{"compound": "Al₅CuZr₂", "space_group": "Pbam", "method": "r2SCAN", "shear modulus [GPa]": 88, "Young's modulus [GPa]": 210}
{"compound": "Zr2Ga3", "space_group": "Fdd2", "method": "r2SCAN", "bulk modulus [GPa]": 122}
{"compound": "CaI₂", "space_group": "P3̄m1", "method": "HSE06+D3", "net magnetic moment [μB/atom]": 0.00}
{"compound": "In₂ScS₄", "space_group": "Imma", "method": "HSE06", "theoretical band gap [eV]": 0.00}
{"compound": "stannite GaZn₂CuS₄", "method": "r2SCAN", "electronic permittivity": 6.29, "lowest optical vibration at Γ [cm⁻¹]": 87, "highest vibration at Γ, with the longitudinal shift [cm⁻¹]": 378, "mean frequency of the polar vibrations [cm⁻¹]": 278}
{"compound": "inverse perovskite InEr₃N", "method": "r2SCAN", "density [g/cm³]": 9.89, "states at Fermi level [per eV per atom]": 0.36}
{"compound": "Y4TiN4", "space_group": "I4/m", "method": "r2SCAN", "volume [Å³/atom]": 15.2}
{"compound": "BaSn(BO3)2", "space_group": "R-3", "method": "r2SCAN", "formation energy [eV/atom]": -2.61}